DFT results

Formula & Symmetry & Case & Theory & Intrinsic coherence length ξ$_0$ (r²SCAN, SOC-corrected where applicable) [nm] & λ × mean-squared phonon energy from r2SCAN (SOC correction included, if any) [meV²] \\
\hline
Au$_2$Be & I4/mmm, No. 139 & spin-orbit: if heavy & Eliashberg theory (on r2SCAN's linear response, with PBEsol's spin-orbit correction) & 981 & 221 \\
Ge$_3$Li$_2$Pt & P6$_3$/mmc, No. 194 & spin-orbit: if heavy & Eliashberg theory (on r2SCAN's linear response, with PBEsol's spin-orbit correction) & 2064 & 107 \\